Simulation summary

* Cu3AsS4 (P-43m), -2.4% biaxial strain in the (001) plane, other dimensions held: MACE-MPA-0 (machine-learned potential) energy relative to the unstrained cell 9.526 meV/atom, mean in-plane stress, positive in tension -3.583 GPa